DFT results

GGA-PBE predicts that monoclinic In$_{3}$Li$_{5}$O$_{4}$ (space group No. 12) has an average distance from the Li site to its 2 nearest neighbors of 1.880 Å.
GGA-PBEsol predicts that monoclinic InLi$_{7}$O$_{4}$ (space group No. 12) has an average distance from the Li site to its 2 nearest neighbors of 1.835 Å.
GGA-PBE gives NaSc2LiO4 (space group C2/m) an average distance from the Li site to its 2 nearest neighbors of 2.320 Å.
GGA-PBE gives monoclinic Au$_{7}$LiO$_{4}$ (space group No. 12) an average distance from the Li site to its 2 nearest neighbors of 1.862 Å.